DFT results

Calculations on ZrTiS2 (Pmma) (1 + 1 superlattice) with r2SCAN yield a mean interatomic distance between zirconium and its 6 nearest neighbouring atoms of 2.603 Å.